Calculated properties

With r²SCAN, we obtain for a Zn atom (neighbours O at 1.98, 2.00 and 2.00 Å; H at 1.66 Å; nearest metal Zn at 2.66 Å; 1.66 Å from the defect) at an O vacancy holding two H (charge +2; as one H on metal and a hydroxyl; the missing O was bonded to 1 Ga and 3 Zn; nearest metals Zn at 1.8 Å, Zn at 1.9 Å, Zn at 2.7 Å, Ga at 3.1 Å and In at 3.4 Å) in amorphous InGaZnO4 (a-InGaZnO4) (remark: not checked against measurements; a learned potential made the glass; without the cell's charged background, about 0.2 eV higher per unit of positive charge; with the core hole its sign may differ) an initial-state Zn 1s binding-energy shift (relative to its element's mean in the defect-free film) of 0.86 eV and an initial-state Zn 1s binding-energy shift (relative to the same atom without the defect) of 0.67 eV.